Simulation summary

* MgFe$_{2}$ZnGe$_{2}$ (space group P4/nmm): r²SCAN largest atom-resolved magnetic moment 2.64 μB, J$_{s}$ 0.62 T, magnitude of the spin polarization at the Fermi level 5 %, magnetic energy difference ΔE = E$_{other}$ − E$_{FM}$ (lowest-energy other order) 19 meV per magnetic atom
* GaSi5 (space group P-3m1): r²SCAN cell volume per atom 20.1 Å³ per atom